| Formula | System | Method | Remark | Result |
|---|---|---|---|---|
| bare RuAl (110) substrate | Cl atom (in Cl4Ta; bonded to Ta; one of 2 alike) of reacted TaCl5 (split into Cl4Ta (on Al and Ru) and Cl (on Al and Ru)), areal coverage of 1.00 per square nanometer | PBEsol ΔSCF on r2SCAN+rVV10 geometries | not checked against measurements; other products may be lower | ΔE_B(Cl 2p3/2) + Φ(adsorbate-free surface), relative to the average over 5 Cl bonded to Ta in gaseous TaCl₅ -2.51 eV |
| Mo(110) with half a monolayer of O adsorbed at three-fold hollows in a (2×1) pattern | Cl atom (in Cl4W; bonded to W; one of 2 alike) of reacted WCl5 (split into Cl4W (on Mo and O) and Cl (on Mo)), areal coverage of 0.89 per square nanometer | RPBE ΔSCF on r2SCAN+rVV10 geometries | not checked against measurements; other products may be lower | Cl 2p3/2 BE shift (after adding the work function of the surface without adsorbates, reference: Cl attached to H in HCl vapor) -4.33 eV |
| fluorinated wurtzite ZnO(101̄0) slab, 11.9 F per nm² | Cl atom (bonded to 2 Zn of the surface) of reacted SiH2Cl2 (split into ClFH2Si (with F from the slab, with no bond to the surface) and Cl (on Zn)), areal coverage of 0.75 per square nanometer | HSE06 ΔSCF on r2SCAN+rVV10 geometries | not checked against measurements; the surface is metastable, as it has a lower form; other products may be lower | Cl 2p3/2 binding energy shift relative to Cl bonded to Si in gas-phase SiH₂Cl₂ -0.97 eV |
| bare In₀.₅Ga₀.₅As (110) substrate | Cl atom (bonded to Mo) of intact adsorbed MoO2Cl2, areal coverage of 0.69 per square nanometer | r2SCAN ΔSCF on r2SCAN+rVV10 geometries | not checked against measurements; the alloy is an ordered stand-in; less sure, as electrons probably drifted into a level that the hole pulls down | Cl 2p3/2 binding energy shift relative to Cl bonded to Mo in gas-phase MoO₂Cl₂ -3.06 eV; electronic relaxation part of the chlorine 2p3/2 XPS shift, referenced to Cl attached to Mo in MoO₂Cl₂ vapour -2.07 eV |
| bare bixbyite In2O3(111) | Cl atom (bonded to 2 In of the surface) of reacted BCl3 (split into BCl2 (on O) and Cl (on In)), coverage 0.56 per nm² | HSE06 ΔSCF on r2SCAN+rVV10 geometries | not checked against measurements; other products may be lower | Cl 2p3/2 binding energy shift relative to Cl bonded to B in gas-phase BCl₃ -3.42 eV |
| clean monoclinic ZrO₂(1̄11) slab | Cl atom (bonded to Mo, and to Zr of the surface; Cl-Mo 2.59 Å, Cl-surface Zr 2.68 Å) of intact adsorbed MoOCl4, areal coverage of 0.75 per square nanometer | r2SCAN ΔSCF on r2SCAN+rVV10 geometries | not checked against measurements; partly dissociated, with a bond stretched by over 18% | Cl 2p3/2 binding energy shift relative to Cl bonded to Mo in gas-phase MoOCl₄ -2.22 eV; initial-state contribution to the Cl 2p3/2 core-level shift relative to Cl bonded to Mo in gas-phase MoOCl₄ -1.28 eV; electronic relaxation part of the chlorine 2p3/2 XPS shift, referenced to Cl attached to Mo in MoOCl₄ vapour -0.94 eV |
| Si₀.₅Ge₀.₅(100)-p(2×2) (clean, asymmetric-dimer model) | Cl atom (in BCl2; bonded to B; one of 2 alike) of reacted BCl3 (split into BCl2 (on Ge) and Cl (on Si)), areal coverage of 0.82 per square nanometer | r2SCAN ΔSCF on r2SCAN+rVV10 geometries | not checked against measurements; one random arrangement of the alloy; other products may be lower | Cl 2p3/2 binding energy shift relative to Cl bonded to B in gas-phase BCl₃ -1.86 eV; initial-state contribution to the Cl 2p3/2 core-level shift relative to Cl bonded to B in gas-phase BCl₃ 0.10 eV; electronic relaxation part of the chlorine 2p3/2 XPS shift, referenced to Cl attached to B in BCl₃ vapour -1.96 eV |
| bare (101) surface of anatase TiO₂ | Cl atom (bonded to Ti) of intact adsorbed TiCl4, areal coverage of 0.86 per square nanometer | PBEsol ΔSCF on r2SCAN+rVV10 geometries | not checked against measurements | Cl 2p3/2 binding energy shift relative to Cl bonded to Ti in gas-phase TiCl₄ -2.60 eV |
| amorphous Ta₂O₅ bearing 4.7 OH groups per square nanometer | Cl atom (bonded to Mo; accepting an H bond from O; Cl-Mo 2.42 Å) of intact adsorbed MoO2Cl2, areal coverage of 0.79 per square nanometer | HSE06 ΔSCF on r2SCAN+rVV10 geometries | not checked against measurements; one small patch, and a learned potential made the glass; the surface is metastable, as it has a lower form | Cl 2p3/2 binding energy shift relative to Cl bonded to Mo in gas-phase MoO₂Cl₂ -3.70 eV |
| (0001)-oriented α-Al₂O₃ with its surface hydroxylated to 15.3 bridging OH per nm² | Cl atom (in ClZr; bonded to Zr) of the adsorbed product of the step O-H* + (O)2ZrCl2* → (O)3ZrCl* + HCl (earlier: ZrCl4 binds at O-H and loses Cl as HCl, then the grafted group loses Cl as HCl to another O-H), areal coverage of 0.73 per square nanometer | PBEsol ΔSCF on r2SCAN+rVV10 geometries | not checked against measurements; the product may have lower forms | Cl 2p3/2 binding energy shift relative to Cl bonded to Zr in gas-phase ZrCl₄ -3.18 eV |
| Ir(111), with a quarter layer of O in fcc hollows (2×2) | Cl atom (bonded to Ir of the surface; one of 3 alike) of reacted SnCl4 (split into ClSn (on Ir) and 3 × Cl (on Ir)), coverage 0.98 per nm² | r2SCAN ΔSCF on r2SCAN+rVV10 geometries | not checked against measurements; other products may be lower | Cl 2p3/2 BE shift (after adding the work function of the surface without adsorbates, reference: Cl attached to Sn in SnCl₄ vapor) -3.28 eV; Cl 2p3/2 BE shift, initial-state part (adsorbate-free surface WF added, reference: Cl bonded to Sn in gas-phase SnCl₄) -0.38 eV; electronic relaxation part of the work-function-corrected chlorine 2p3/2 XPS shift vs. Cl attached to Sn in SnCl₄ vapour (Φ of the adsorbate-free surface added) -2.90 eV |
| amorphous InGaZnO₄ bearing 6.9 OH groups per square nanometer | Cl atom (in Cl3HOTa; bonded to Ta; accepting an H bond from O; one of 2 alike) of the adsorbed product of the step O-TaCl4* + H2O → O-TaCl3(OH)* + HCl (earlier: TaCl5 binds at O-H and loses Cl as HCl), areal coverage of 0.86 per square nanometer | r2SCAN ΔSCF on r2SCAN+rVV10 geometries | not checked against measurements; one small patch, and a learned potential made the glass; the surface is metastable, as it has a lower form; the product may have lower forms | core-level Cl 2p3/2 binding-energy shift relative to Cl bonded to Ta in gaseous TaCl₅, a mean over 5 such atoms -2.41 eV; initial-state Cl 2p3/2 core-level shift vs. Cl bonded to Ta in gas-phase TaCl₅, averaged over 5 such atoms -1.66 eV; final-state (screening) contribution to the Cl 2p3/2 binding-energy shift relative to Cl bonded to Ta in gaseous TaCl₅, averaged over 5 such atoms -0.75 eV |
| bare Cu(100) slab | Cl atom (bonded to Mo) of intact adsorbed MoO2Cl2, areal coverage of 0.99 per square nanometer | r2SCAN ΔSCF on r2SCAN+rVV10 geometries | not checked against measurements; at best metastable, as a reacted form is lower; a charge-transfer final state, so the main line may lie higher | Cl 2p3/2 BE shift (after adding the work function of the surface without adsorbates, reference: Cl attached to Mo in MoO₂Cl₂ vapor) -3.52 eV; electronic relaxation part of the work-function-corrected chlorine 2p3/2 XPS shift vs. Cl attached to Mo in MoO₂Cl₂ vapour (Φ of the adsorbate-free surface added) -2.37 eV |
| bare monoclinic HfO2(001) | Cl atom (bonded to Al, and to 2 Hf of the surface; Cl-Al 2.39 Å, Cl-surface Hf 2.53 to 2.80 Å) of intact adsorbed AlCl3, coverage 0.95 per nm² | r2SCAN ΔSCF on r2SCAN+rVV10 geometries | not checked against measurements; the surface is metastable, as it has a lower form; at best metastable, as a reacted form is lower | Cl 2p3/2 binding energy shift relative to Cl bonded to Al in gas-phase AlCl₃ -1.67 eV; initial-state contribution to the Cl 2p3/2 core-level shift relative to Cl bonded to Al in gas-phase AlCl₃ 0.05 eV; electronic relaxation part of the chlorine 2p3/2 XPS shift, referenced to Cl attached to Al in AlCl₃ vapour -1.72 eV |
| bare CoSi2(111), ending in a Si-Co-Si trilayer | Cl atom (in Cl3Ta; bonded to Ta) of reacted TaCl5 (split into Cl3Ta (on Co and Si), Cl (on Si) and Cl (on Co and Si)), coverage 0.91 per nm² | RPBE ΔSCF on r2SCAN+rVV10 geometries | not checked against measurements; other products may be lower | ΔE_B(Cl 2p3/2) + Φ(adsorbate-free surface), relative to the average over 5 Cl bonded to Ta in gaseous TaCl₅ -2.72 eV |
| β-Si₃N₄ (101̄0) surface without adsorbates | Cl atom (in AlCl; bonded to Al) of reacted AlCl3 (split into AlCl (on N) and 2 × Cl (on Si)), areal coverage of 0.76 per square nanometer | r2SCAN ΔSCF on r2SCAN+rVV10 geometries | not checked against measurements; other products may be lower | Cl 2p3/2 binding energy shift relative to Cl bonded to Al in gas-phase AlCl₃ -1.33 eV; initial-state contribution to the Cl 2p3/2 core-level shift relative to Cl bonded to Al in gas-phase AlCl₃ -0.25 eV; electronic relaxation part of the chlorine 2p3/2 XPS shift, referenced to Cl attached to Al in AlCl₃ vapour -1.08 eV |
| α-cristobalite SiO2(101) with 4.9 F per nm² | Cl atom (bonded to Ta; Cl-Ta 2.32 Å; one of 4 alike) of intact adsorbed TaCl5, coverage 0.61 per nm² | HSE06 ΔSCF on r2SCAN+rVV10 geometries | not checked against measurements | core-level Cl 2p3/2 binding-energy shift relative to Cl bonded to Ta in gaseous TaCl₅, a mean over 5 such atoms -0.91 eV |
| bare Pt(111) slab | Cl atom (bonded to 3 Pt of the surface) of the adsorbed product of the step WCl5 → WCl4* + Cl*, areal coverage of 0.94 per square nanometer | r2SCAN ΔSCF on r2SCAN+rVV10 geometries | not checked against measurements; the program warned about the relaxation's electronic state; the product may have lower forms | Cl 2p3/2 BE shift (after adding the work function of the surface without adsorbates, reference: Cl attached to H in HCl vapor) -3.20 eV; Cl 2p3/2 BE shift, initial-state part (adsorbate-free surface WF added, reference: Cl bonded to H in gas-phase HCl) 1.69 eV; electronic relaxation part of the work-function-corrected chlorine 2p3/2 XPS shift vs. Cl attached to H in HCl vapour (Φ of the adsorbate-free surface added) -4.89 eV |
| bare TiN (100) substrate | Cl atom (bonded to Ti of the surface) of the adsorbed product of the step WCl5 → WCl4* + Cl*, areal coverage of 0.86 per square nanometer | PBEsol ΔSCF on r2SCAN+rVV10 geometries | not checked against measurements; may be in another magnetic state; the product may have lower forms | Cl 2p3/2 BE shift (after adding the work function of the surface without adsorbates, reference: Cl attached to H in HCl vapor) -6.63 eV |
| β-Ga₂O₃ (010) surface without adsorbates | Cl atom (bonded to 2 Ga of the surface) of reacted MoO2Cl2 (split into ClMoO2 (on Ga and O) and Cl (on Ga)), areal coverage of 0.73 per square nanometer | PBEsol ΔSCF on r2SCAN+rVV10 geometries | not checked against measurements; the surface is metastable, as it has a lower form; other products may be lower | Cl 2p3/2 binding energy shift relative to Cl bonded to Mo in gas-phase MoO₂Cl₂ -1.28 eV |